| Compound | Symmetry | Method | Result | experiment |
|---|---|---|---|---|
| hexagonal YSc<sub>2</sub>Ti<sub>3</sub>B<sub>12</sub> | P6/mmm | DFT (r2SCAN) | mass per unit volume 4.37 g/cm³; ΔE vs. competing phases 13 meV/atom; cohesive energy 6.52 eV/atom; density of states at the Fermi level 0.24 per eV per atom | - |
| CsFeO2 | I-42d | r2SCAN+U | mass per unit volume 4.94 g/cm³; ΔE vs. competing phases -107 meV/atom | - |
| trigonal YMgTe<sub>2</sub> | P-3m1 | vdW-DF-cx | mass per unit volume 5.56 g/cm³; ΔE vs. competing phases 38 meV/atom; density of states at the Fermi level 0.37 per eV per atom | - |
| orthorhombic MoReOsB<sub>6</sub> | Ama2 | DFT (r2SCAN) | mass per unit volume 10.84 g/cm³; ΔE vs. competing phases 3 meV/atom; cohesive energy 6.90 eV/atom; density of states at the Fermi level 0.20 per eV per atom | - |
| orthorhombic Nd<sub>3</sub>ON<sub>2</sub> | Immm | DFT (r2SCAN) | mass per unit volume 7.91 g/cm³; ΔE vs. competing phases -4 meV/atom; density of states at the Fermi level 0.19 per eV per atom | - |
| La2Y2O5 | R-3m | DFT (r2SCAN) | mass per unit volume 6.51 g/cm³; ΔE vs. competing phases 60 meV/atom; cohesive energy 6.82 eV/atom; density of states at the Fermi level 0.16 per eV per atom | - |
| FeTeO3 | Pnma | r2SCAN+U | mass per unit volume 6.10 g/cm³; ΔE vs. competing phases 56 meV/atom | - |
| rhombohedral PtAg<sub>4</sub>H | R-3m | r2SCAN+D4 | mass per unit volume 11.55 g/cm³; ΔE vs. competing phases 103 meV/atom; density of states at the Fermi level 0.29 per eV per atom | - |
| Cu2GaAlSe4 | I-4 | DFT (r2SCAN) | mass per unit volume 5.16 g/cm³; ΔE vs. competing phases 1 meV/atom; cohesive energy 3.70 eV/atom | - |
| LiLuF4 | I41/a | DFT (r2SCAN) | mass per unit volume 6.24 g/cm³; ΔE vs. competing phases -23 meV/atom; cohesive energy 5.58 eV/atom | density = 6.186 g/cm³ (scheelite, 300 K) |
| triclinic Ca<sub>2</sub>PbSiO<sub>4</sub>I<sub>2</sub> | P-1 | r2SCAN+rVV10 | mass per unit volume 4.89 g/cm³; ΔE vs. competing phases 60 meV/atom; cohesive energy 5.18 eV/atom | - |
| orthorhombic MoIr<sub>3</sub>BeSi<sub>2</sub> | Pnma | DFT (PBEsol) | mass per unit volume 13.83 g/cm³; ΔE vs. competing phases 113 meV/atom; density of states at the Fermi level 0.39 per eV per atom | - |